Calculated properties

When a Zn atom (neighbours O at 1.84, 1.90 and 1.94 Å; nearest metal Ga at 2.76 Å; 2.76 Å from the defect) at an O vacancy (charge +2; the missing O was bonded to 1 Ga and 2 Zn; nearest metals Zn at 2.6 Å, Zn at 2.8 Å, Zn at 2.9 Å, Ga at 2.9 Å and Ga at 3.5 Å) in am-InGaZnO$_{4}$ is calculated with r2SCAN (remark: such values missed their lab check; a learned potential made the glass), the ⁶⁷Zn quadrupole coupling constant (C_Q) is 51.9 MHz and the EFG asymmetry parameter η is 0.50.